Computed values

compound & space group & system & theory & remark & result \\
\hline
the gas-phase reaction TiCpI3 → TiCpI2 + I & - & - & a collision-limit estimate on ωB97M-V//PBE0-D3(BJ) & not checked against measurements; unsure, as CCSD(T) disagrees & log10 of an upper bound on the high-pressure rate constant in s⁻¹ at 200 °C -2.0; log10 of an upper bound on the high-pressure rate constant in s⁻¹ at 300 °C 1.3; log10 of an upper bound on the high-pressure rate constant in s⁻¹ at 400 °C 3.6 \\
amorphous ternary oxide containing indium and zinc in a mole ratio of 5 to 1 & - & In atom (neighbours O at 2.02, 2.05, 2.11, 2.22 and 2.23 Å; nearest metal In at 3.26 Å; 2.85 Å from the defect) at interstitial H (charge +1; as a hydroxyl; nearest metals In at 2.6 Å, In at 2.8 Å, In at 2.9 Å, In at 2.9 Å and In at 3.1 Å) & r2SCAN ΔSCF & not checked against measurements; a learned potential made the glass; without the cell's charged background, about 0.2 eV higher per unit of positive charge & ΔBE(In 3d) relative to the In mean in the defect-free film 0.29 eV \\
hydroxylated monoclinic HfO2(001), with 7.6 bridging OH per nm² & - & surface Hf atom (bonded to 6 O, and to F of the adsorbate; 1.0 Å below the adsorbate-free surface's top heavy atom) beside reacted HF (split into F (on Hf) and H (on O)), coverage 0.95 per nm² & PBEsol ΔSCF on r2SCAN+rVV10 geometries & its lab check passed, but had no case like this; its calibration, in a metal, may not carry over; other products may be lower; less sure for a transition metal in a compound & binding energy E_b of the hafnium 4f7/2 level with respect to the vacuum level of the surface without adsorbates (calibrated to one measured line) 21.41 eV \\
pristine gold (111) substrate & - & Si atom (in SiH3; bonded to 3 H, and to Au of the surface) of the adsorbed product of the step SiH4 → SiH3* + H*, coverage = 0.86/nm2 & RPBE ΔSCF on r2SCAN+rVV10 geometries & its lab check passed, but had no case like this; the real surface's full reconstruction is left out; the product may have lower forms & Si 2p3/2 BE (vs. E_F, one-point calibration to experiment) 99.31 eV \\
wurtzite GaN & P6₃mc & Mn at the Ga position complexed with Zn at the Ga position, charge +1, spin 1, about Cs symmetry, nucleus: Ga with 4 N at 1.93 to 2.03 Å, 3.2 Å from the atom with the most spin & r2SCAN on HSE06 geometries & - & nuclear quadrupole coupling constant (NQCC) of gallium-69 25.1 MHz; atomic spin population (Voronoi partitioning) 0.007 electrons \\
bare (111) surface of cubic bixbyite In₂O₃ & - & surface In atom (bonded to 5 O, and to O of the adsorbate; 0.9 Å below the adsorbate-free surface's top heavy atom) beside intact adsorbed iPrOH, coverage = 0.56/nm2 & PBEsol ΔSCF on r2SCAN+rVV10 geometries & - & indium 3d5/2 core-electron binding energy shift (ΔCEBE) from the same level in the substrate -0.04 eV \\
otherwise adsorbate-free Ge(001)-(2×1) & - & reaction SnH3* → SnH2* + H* (decomposition of an adsorbed fragment; the group's H moves to a surface Ge atom that is two bonds from its site, and its Sn atom bonds to a surface Ge atom that is two bonds from its site) at the two atoms of one dimer (Ge-SnH3 and Ge-H), surface supercell of 2.56 nm² & rev-vdW-DF2//r2SCAN+rVV10 & not checked against measurements; a state with two lone dangling bonds may have a lower, spin-polarized form & E_rxn -0.10 eV \\
reaction iPr-amd* → CH3CH(CH2)NC(CH3)NCH(CH3)CH3* + H* on Ni/Si-terminated NiSi(010) (axes b < a < c) & - & iPr-amd: N,N'-diisopropylacetamidinate & optB88-vdW//rev-vdW-DF2 & not checked against measurements & surface reaction energy ΔE, each adsorbate in its own cell -0.45 eV \\
C substituting for O, with H added, near the a-SiO₂/a-InGaZnO₄ interface & - & 1.7 Å deep in a-InGaZnO₄, measured from interface 1 & TASK & one site in one model; a metastable level in HSE06; the passivant doesn't stay bonded at the defect; includes a wider rearrangement of the stack; its depth differs with its charge; the same calculation in HSE06 missed its lab check & (+1/0) charge transition level above the VBM of amorphous InGaZnO₄ 1.46 eV \\
amorphous ternary oxide containing gallium and zinc in a mole ratio of 1 to 2 & - & O atom (bonded to 3 Ga at 1.84 to 1.96 Å), defect-free, melt-quenched sample 4 & LAK on r2SCAN geometries & such values missed their lab check; a learned potential made the glass & C_Q(¹⁷O) 3.65 MHz \\
AlH₃I* → AlH₃* + I*, Al/Cu-terminated η2-CuAl(001), axes b < c < a & - & - & r2SCAN+rVV10//rev-vdW-DF2 & the same calculation in rev-vdW-DF2 missed its lab check & E_a from the adsorbed reactant 0.39 eV \\
one hydrogen atom introduced into the amorphous W₆₄B₂₀N₁₆ structure & - & not ZPE-corrected, lowest-energy site of one cell, surrounding W atoms at 1.87, 1.95 and 1.95 Å & PBEsol on rescaled r2SCAN geometries & not checked against measurements; a learned potential made the glass & lowest site solution energy per atom referenced to gaseous H₂ -0.25 eV \\
Zr & P63/mmc & interstitial Mn & optB86b-vdW on r2SCAN geometries & not checked against measurements & Mn defect formation energy (reference: elemental bulk Mn) 1.13 eV \\
I adatom on the mixed Co/Si-terminated CoSi(100) surface with 1.9 Cp per nm² preadsorbed & - & A = 1.56 nm² & r2SCAN+rVV10//rev-vdW-DF2 & the same calculation in rev-vdW-DF2 missed its lab check on clean surfaces; the slab's lower magnetic state isn't used & adsorption energy ΔE_ads (exothermic negative) -2.87 eV \\
ordered Mg₀.₅Zn₀.₅Se & P4̄m2 & Cu at the Zn position, atomically ordered alloy, each species in equilibrium with its pure elemental phase & HSE & not checked against measurements & ΔH_f (E_F = E_VBM + E_g/2) 1.54 eV; ground-state defect charge for E_F − E_V = E_g/2 -1 e; formation energy at the VBM for charge state +1 1.97 eV; formation energy at the VBM for charge state 0 2.00 eV; formation energy at the VBM for charge state -1 3.01 eV \\
4H-CSi & - & F at the C position complexed with vanadium at the Si position, 4H polytype, charge -1, spin 3/2, on the hexagonal site of Si and the quasi-cubic site of C, about Cs symmetry, nucleus: V with 1 F at 1.97 Å and 3 C at 2.04 to 2.13 Å, part of the defect and with the most spin & r2SCAN on HSE06 geometries & transition-metal guests' couplings missed their lab check; the orbital term is left out, and may be large & isotropic part of the ⁵¹V A tensor -4.84 MHz; dipolar ⁵¹V hyperfine coupling T (A∥ = a_iso + 2T) 32.2 MHz \\